Simulation summary

When the surface vacancy V_Al on Al/Zr-terminated Zr4Al3(10-11) (P6/mmm phase) (top atoms rearranged into the most stable geometry found in the bulk-terminated surface cell) is calculated with RPBE (remark: the same calculation in r2SCAN missed its lab check on pure metals' adatoms; may include the magnetism of the slab's underside; uses lower magnetic states in which it wasn't relaxed), the migration energy Em for motion along [010] is 2.48 eV and the E_f + Em, diffusion ∥ [010], stoichiometric, 300 °C is 3.43 eV.
We ran HSE06 hybrid DFT on migration of the Au interstitial in 4H-SiC (path: the lowest for long-range travel within one plane, charge +1) (remark: not checked against measurements) and found that its diffusion barrier is 0.97 eV.
We ran r2SCAN meta-GGA on migration of the Mg interstitial in cubic CoSi2 (space group No. 225) (remark: not checked against measurements) and found that its barrier to long-range 3D migration is 2.60 eV and its transition-state solution energy of Mg, highest saddle, vs. elemental bulk Mg is 4.00 eV.
When In migration by the vacancy mechanism in wurtzite ZnO (space group P63mc) (path: the lowest for long-range travel within one plane, on Zn's site, paired with a vacancy of Zn, charge -1) is calculated with HSE06 hybrid DFT (remark: not checked against measurements), the diffusion barrier is 1.22 eV.
We ran PBEsol on r²SCAN geometries on Mo migration by the vacancy mechanism in Mo2C (space group Pbcn) (self-diffusion, axes a < c < b) (remark: not checked against measurements; activation energies built on it missed their lab check) and found that its migration barrier within the (010) plane is 2.64 eV and its upper limit on the migration energy for diffusion in all three dimensions is 2.72 eV.
We ran RPBE on the Si-site vacancy at the Pd/Si-terminated surface of the Fe2P-type Pd2Si(0001) slab (unreconstructed, termination with the lowest surface energy) (remark: the same calculation in r2SCAN missed its lab check on pure metals' adatoms; the crystal distorts easily, so it may depend on the cell) and found that its Em is 0.93 eV and its sum of formation and migration energies for diffusion, stoichiometric composition at 300 °C is 1.59 eV.
When C-vacancy-assisted migration of C-site Si in cubic diamond (C) (path: the lowest for long-range travel, charge -2) is calculated with r2SCAN meta-GGA, the diffusion barrier is 7.80 eV.
We ran HSE06 on r²SCAN geometries on vacancy-mediated Cu diffusion in hexagonal HfB2 (space group No. 191) (Hf-site substitutional–vacancy pair, vacancy also on the Hf site) (remark: not checked against measurements; an upper bound; a hybrid on so coarse a k-mesh is unreliable in a metal; activation energies built on it missed their lab check) and found that its migration barrier within the (001) plane is 4.61 eV.